Simulation summary

Compound; Case; Functional; Remark; Mean energy change of the reaction on going from zero to this coverage [eV]
O/Rh(111) with 8.0 O atoms nm⁻² adsorbed on the originally clean surface; reaction O(g) → O(surface), 0.75 nm² surface cell; RPBE//r2SCAN+rVV10; "r2SCAN+rVV10 missed its lab check; r2SCAN+rVV10's magnetism here may be an artefact"; -4.28